Calculated properties

ferroselite (FeSe₂), +3% (010) biaxial strain, out-of-plane dimension fixed by PET-OMAD-S (machine-learned potential) → strain energy 26.64 meV/atom, avg. in-plane stress (+ = tension) 8.352 GPa
AuNiPt₄ (space group P4/mmm, #123) by HSE06 (remark: doubtful: the run may have ended in a false, metastable or unconverged electronic or spin state) → minimum optical phonon frequency ω_min at the Γ point (imaginary modes negative) -131.0 1/cm